When the reaction Ru(EtCp)2 → Ru(EtCp)* + EtCp* (Ru(EtCp)2 = bis(ethylcyclopentadienyl)ruthenium) at a full inhibitor layer of acetic acid (bound by AcOH → C2H3O2* + ½ H2; 6.7 per nm²), less one molecule per cell, on Cu (111), bare (in-plane cell area 1.48 nm²) is calculated with r2SCAN+rVV10 (remark: an unconfirmed saddle; the inhibitors move aside, over an unknown barrier), the shortest reacting Ru–C bond distance in the transition-state structure, of 5 is 3.46 angstrom, the reacting Ru-C distance at the transition state, longest of 5 is 5.16 angstrom, the length of the reacting Ru–Cu bond in the transition-state structure is 3.55 angstrom and the length of the reacting C–Cu bond in the transition-state structure is 4.56 angstrom.

We ran r2SCAN+rVV10 on the reaction Ru(tmm)(CO)3 → Ru(tmm)(CO)2* + CO* (Ru(tmm)(CO)3 = tricarbonyl(trimethylenemethane)ruthenium) at a full inhibitor layer of ethanethiol (bound by EtSH → C2H5S* + ½ H2; 6.3 per nm²), less one molecule per cell, on Ru (0001), bare (in-plane cell area 1.57 nm²) (remark: the inhibitors move aside, over an unknown barrier) and found that its shorter active Ru-C distance in the transition state is 1.87 angstrom, its reacting Ru-C distance at the transition state (longer of two) is 2.56 angstrom and its d(Ru–Ru) of the reacting atoms at the TS is 2.90 angstrom.

When the reaction Ru(tmm)(CO)3 → Ru(tmm)(CO)2* + CO* (Ru(tmm)(CO)3 = tricarbonyl(trimethylenemethane)ruthenium) at a full inhibitor layer of methanethiol (bound by MeSH → CH3S* + ½ H2; 6.2 per nm²), less one molecule per cell, on bare TiN(100) (1.78 nm² cell) is calculated with r2SCAN+rVV10 (remark: an unconfirmed saddle; other bonds change too), the length of the reacting Ru–C bond in the transition-state structure is 2.25 angstrom and the length of the reacting C–Ti bond in the transition-state structure is 2.46 angstrom.

When the reaction Ru(tmm)(CO)3 → Ru(tmm)(CO)2* + CO* (Ru(tmm)(CO)3 = tricarbonyl(trimethylenemethane)ruthenium) at a full inhibitor layer of trimethoxy(propyl)silane (bound by Si(nPr)(OMe)3 → SiC5H13O2* + CH3O*; 1.3 per nm²) on bare C54-TiSi2(001) (1.57 nm² cell) is calculated with r2SCAN+rVV10 (remark: the inhibitors move aside, over an unknown barrier; the slab has a lower form), the length of the reacting Ru–C bond in the transition-state structure is 3.88 angstrom, the length of the reacting Ru–Ti bond in the transition-state structure is 2.94 angstrom and the length of the reacting C–Si bond in the transition-state structure is 2.76 angstrom.

When the reaction Ru(tmm)(CO)3 → Ru(tmm)(CO)2* + CO* (Ru(tmm)(CO)3 = tricarbonyl(trimethylenemethane)ruthenium) at a full inhibitor layer of butanethiol (bound by BuSH → C4H9* + S* + ½ H2; 2.7 per nm²) on W (110), bare (in-plane cell area 1.48 nm²) is calculated with r2SCAN+rVV10 (remark: the inhibitors move aside, over an unknown barrier), the length of the reacting Ru–C bond in the transition-state structure is 2.73 angstrom and the length of the reacting C–W bond in the transition-state structure is 2.04 angstrom.